Relaxed structures from a DFT study of the aqueous cleavage of the Si-O bond of Si(OH)2-O in the ring Si(OH)2O(SiH2O)2 (a cluster model of strained SiO2) by HF with HCl; 3 further explicit waters, its parts already together

They can include metastable forms and fragments. Learned potentials proposed many of the starting structures.

The reactants' complex (1 Cl, 1 F, 14 H, 8 O and 3 Si atoms, singlet), relaxed in B3LYP-D4 in a continuum of water:
27
pbc="F F F"
O -0.735 -1.302 0.92
Si 0.501 -0.235 1.111
O 1.708 -0.71 0.161
O -0.026 1.286 0.75
Si -0.088 2.698 1.632
O 0.503 2.338 3.125
Si 1.079 0.961 3.831
O 0.984 -0.211 2.666
F -2.47 -0.098 -2.47
Cl 1.913 0.013 -2.812
O 0.501 -2.758 -2.805
O -0.711 1.421 -2.031
O -1.531 -2.232 -1.422
H -1.506 -1.246 1.509
H 1.772 -0.463 -0.799
H 0.767 3.705 0.98
H -1.493 3.131 1.736
H 2.486 1.152 4.223
H 0.221 0.587 4.969
H -0.587 1.481 -1.06
H -1.953 -1.426 -1.859
H 1.091 -3.393 -2.366
H 1.015 -1.912 -2.856
H 0.134 1.013 -2.365
H -1.671 0.608 -2.272
H -0.677 -2.477 -1.983
H -1.225 -1.929 -0.514

The products' complex (1 Cl, 1 F, 14 H, 8 O and 3 Si atoms, singlet), relaxed in B3LYP-D4 in a continuum of water:
27
pbc="F F F"
O -0.68 0.964 1.681
Si -1.702 -0.297 1.678
O -2.817 -0.242 0.513
O -0.861 -1.673 1.725
Si 0.211 -2.735 1.087
O 0.844 -2.126 -0.288
Si 0.947 -1.846 -1.895
O 0.688 -0.243 -2.216
F -2.529 -0.276 3.055
Cl -2.169 0.794 -2.297
O -0.686 2.717 -0.36
O 2.045 0.686 1.456
O 1.679 1.727 -0.827
H 0.824 2.249 -0.673
H 1.393 0.95 -1.411
H -0.506 -3.991 0.792
H 1.302 -2.928 2.059
H 2.327 -2.13 -2.328
H -0.066 -2.656 -2.604
H 1.102 0.742 1.74
H -0.767 1.69 1.008
H -1.25 2.282 -1.048
H -0.936 3.654 -0.339
H -2.601 0.057 -0.409
H 2.544 1.232 2.084
H -0.255 0.079 -2.283
H 1.919 1.32 0.099

An intermediate (1 Cl, 1 F, 14 H, 8 O and 3 Si atoms, singlet), relaxed in B3LYP-D4 in a continuum of water:
27
pbc="F F F"
O -0.706 1.466 -0.671
Si -0.434 -0.047 -1.408
O -1.423 -1.377 -1.116
O 0.818 -0.197 -2.487
Si 2.413 -0.523 -2.586
O 2.905 -1 -1.084
Si 2.018 -1.102 0.303
O 0.533 -0.465 0.023
F -1.483 0.453 -2.678
Cl -1.153 2.22 3.476
O -0.796 -0.489 2.265
O -2.759 -1.669 1.247
O 0.523 2.659 1.085
H -1.27 2.071 -1.177
H -2.116 -1.472 -1.787
H 2.641 -1.622 -3.545
H 3.158 0.691 -2.978
H 2.687 -0.32 1.365
H 1.909 -2.524 0.694
H -2.361 -1.616 0.34
H 0.017 2.102 0.304
H -0.974 0.423 2.666
H -0.015 2.541 1.946
H -3.58 -1.152 1.204
H -1.691 -0.938 1.962
H 1.403 2.267 1.236
H -0.265 -0.38 1.403

An intermediate (1 Cl, 1 F, 14 H, 8 O and 3 Si atoms, singlet), relaxed in B3LYP-D4 in a continuum of water:
27
pbc="F F F"
O 1.719 -1.013 -0.703
Si 1.372 0.53 -0.23
O -0.252 0.293 -1.493
O 1.741 1.817 -1.185
Si 0.88 3.208 -1.398
O -0.207 3.286 -0.157
Si -0.645 2.296 1.085
O 0.213 0.886 0.901
F 2.676 0.654 0.793
Cl -3 -0.739 -0.725
O 0.269 -3.319 -0.857
O -0.217 -1.329 2.594
O -1.494 -2.725 0.871
H 2.553 -1.352 -0.339
H -1.118 -0.11 -1.191
H 1.804 4.353 -1.311
H 0.157 3.19 -2.683
H -2.088 2.015 1.017
H -0.264 2.916 2.369
H -0.071 -0.476 2.131
H -1.002 -2.188 1.6
H -0.781 -3.022 0.176
H 0.769 -2.47 -0.924
H -0.727 -1.112 3.39
H -0.137 -3.456 -1.728
H -2.081 -2.06 0.372
H -0.067 -0.073 -2.373
